Calculated properties

| Formula | Space group | System | Functional | Remark | Result | measured |
|---|---|---|---|---|---|---|
| Si2CGe | Pmm2 | - | r2SCAN+rVV10 | - | DOS within ~0.2 eV of E_F 0.068 states/eV per atom | - |
| Cs2Al2SO3 | R-3m | biaxial ε_∥ = -0.75%, (0001) plane | HSE06@PBE | - | calculated lowest direct band-gap energy E_dir 4.892 eV | - |
| 3R-lithium titanium disulfide | R-3m | - | DFT (PBE) | - | c-axis resistivity–mean free path product 113.3 10⁻¹⁶ Ω m² | - |
| SrCaZrTiO6 | P-42c | -1% axial strain in the [001] direction | PET-OMAD-S (machine-learned potential) | - | atomic volume 12.3 Å³ per atom | - |
| Ti2SiGe | Pmmm | +1.12% shear, axes [001] and [010] | DFT (PBEsol) | - | DOS within ~0.2 eV of E_F 0.576 states/eV per atom; E_strain -0.185 meV per atom; shear stress -0.314 GPa | - |
| SrIn2P2 | P63/mmc | - | GW (G0W0 from PBE) | - | calculated lowest direct band-gap energy E_dir 0.870 eV | - |
| CdHgSe2 | P3m1 | biaxial ε_∥ = -1.5%, (11-20) plane | PET-MAD-S 1.6 (machine-learned potential) | without LO-TO splitting | highest optical phonon frequency at Γ 184 cm^-1 | - |
| CsKGe2Br6 | Pm | -3% axial strain in the [100] direction | DFT (PBEsol) | - | E_strain 1.312 meV per atom; tension-positive uniaxial stress -0.395 GPa | - |
| Ga4PAsSb2 | P3m1 | - | DFT (PBEsol) | - | min. optical phonon freq. at Γ (imag. as negative) 33.45 cm^-1 | - |
| AuSi2N3 | Cmc21 | +2.4% biaxial strain in the (100) plane | PET-OMat-S+D3(BJ) (machine-learned potential) | - | E_strain 14.06 meV per atom; mean in-plane stress σ_∥ (positive = tensile) 8.351 GPa | - |
| cadmium germanium nitride (CdGeN2) | P3m1 | biaxial ε_∥ = +3%, (10-10) plane | DFT (PBEsol) | - | atomic volume 13.9 Å³ per atom | - |
| zinc sulfide (ZnS) | P3m1 | - | DFT-LDA | - | calculated lowest direct band-gap energy E_dir 2.143 eV | ZnS (zincblende, F-43m): band gap 3.7 eV (300 K) |
| spinel cadmium indate | Fd-3m | - | DFT (PBE) | - | lattice parameter along the a axis 9.332 Å; mass per unit volume 6.638 g/cm3; average nearest-neighbor distance ⟨d_NN⟩ 2.219 Å; minimum first-shell distance around In 2.217 Å; distance from In to its farthest first-shell neighbor 2.217 Å | a = 9.115 Å (spinel), density 6.92 g/cm³ (spinel, powder) |
| W4SeS7 | Cm | biaxial ε_∥ = -2%, (100) plane | r2SCAN+rVV10 | - | hole eff. mass (directional harmonic avg.) 0.769 m0 | - |
| AuIn2Bi2 | I4mm | - | DFT-LDA | - | atomic volume 25.1 Å³ per atom | - |
| gallium arsenide (GaAs) | - | uniaxial strain ∥ [110]: +3%, transverse dimensions constant | GFN1-xTB (tight binding) | - | E_strain 6.323 meV per atom; tension-positive uniaxial stress 2.718 GPa | - |